DFT results

Crystal  Space group  Theory  Energy relative to the CuPt-type phase [meV atom⁻¹]
PtPd  P-6m2  EAM (force field)  7.92